Crystal	Case	Functional	Remark	Solute binding energy relative to a substitutional site in bulk Ru, negative if bound [eV]
zirconium impurity at the (10-12)[1-210] symmetric tilt boundary in hexagonal close-packed ruthenium	replacing Ru at the most compressed boundary site, coverage of one solute atom per 0.69 nm²	r²SCAN	this method missed its lab check	0.21